Calculated properties

LAK gives a neutral Y-site vacancy (V(Y)) in orthorhombic LaYAl2O6 (lanthanum yttrium aluminum oxide) in Imm2, orthorhombic (40 atoms/cell) a total spin magnetic moment of the cell of 3 μ_B and a largest single-site spin moment (m_max) of 0.419 μ_B.